Calculated properties

Calculations on perovskite HoMnO3 with r²SCAN+U (remark: 4f moments left out) yield a largest local moment of 3.34 μ_B, a net magnetization of 0.83 T and a magnetic energy difference ΔE = E_other − E_FM (lowest-energy other order) of 4 meV per magnetic atom.
With r2SCAN meta-GGA, we obtain for CePd2Ga3 in P6/mmm (remark: the magnetic order is undecided) a largest local moment of 0.91 μ_B and an absolute DOS spin polarization at E_F of 31 %.
With r²SCAN+rVV10, we obtain for InGa2Sb3 in Cc a calculated energy band gap of 0.32 eV.
With r2SCAN meta-GGA, we obtain for Na8Li16In48N in Fmmm (NSP calculation) a cell volume per atom of 23.8 A^3/atom.
With r2SCAN meta-GGA, we obtain for Ta18AgGe11 in C2 a net magnetization of 0.00 μB per atom.
With r²SCANh, we obtain for BaMg17Zn18Se18S18 in P3m1 an E_form of -1.28 eV/atom.
Calculations on V2SiO5(010) in P-1 with r2SCAN meta-GGA yield a surface energy γ of 1.12 J/m^2.
Calculations on ZrVSi in P4/nmm with r2SCAN meta-GGA yield an equilibrium crystal shape (ECS) elongation of 1, an equilibrium crystal shape (ECS) flatness of 1.06, an average surface energy of the equilibrium crystal shape of 2.298 J/m^2, a formation energy E_f of 5 nm NPs of -0.514 eV/atom and a degree of sphericity of the equilibrium crystal habit of 0.95.